First-principles data

formula; space group; case; method; DOS within ~0.2 eV of E_F [states/eV per atom]; avg. Fermi velocity v_F [10⁵ m/s]
YScCuAg; P4mm; on the lattice of YScAuAg; DFT (LDA); 0.759; 3.843